DFT results

formula  space group  case  method  remark  result
RbReO4  I41/a  (101) surface, ending in Rb over O  r2SCAN meta-GGA  -  calculated surface gap 4.73 eV
α-KHF2  I4/mcm  S on F's site, in the growth that favours it most  r2SCAN with HSE06 band edges  further charges may be stable  midgap formation energy 2.80 eV